r²SCAN + Boltzmann transport with a constant mean free path gives Y3Au2 (#127) (geometry optimized at the r²SCAN level) (remark: this method missed its lab check; the bands' parts of the mean Hall coefficient nearly cancel, so unequal scattering could change even its sign) an apparent carrier conc. n_Hall at 295 K (from magnitude of avg. RH) of 2.75 ×10²² cm⁻³ and a Hall mobility per nm of mean free path at 295 K of 0.959 cm2/V·s.
r²SCAN+rVV10//rev-vdW-DF2 predicts that the reaction Ta((CH3)3CN)(N(CH3)2)3* → Ta((CH3)3CN)(CH3NCH2)(N(CH3)2)2* + H* on Si-terminated TaSi2(10-12) (remark: this method puts whole depositions too far uphill) has a reaction energy with each species adsorbed separately of -0.25 eV.